{"compound": "MgRh6SiP3", "space_group": "No. 187", "method": "r2SCAN meta-GGA", "density of states at the Fermi level [per eV per atom]": 0.41}
{"compound": "TbCu2In", "space_group": "No. 225", "method": "r2SCAN meta-GGA", "density of states at the Fermi level [per eV per atom]": 0.32}
{"compound": "CuAg2", "space_group": "No. 139", "method": "r2SCAN meta-GGA", "density of states at the Fermi level [per eV per atom]": 0.27}
{"compound": "CeNi5", "space_group": "No. 191", "method": "r2SCAN meta-GGA", "density of states at the Fermi level [per eV per atom]": 0.83}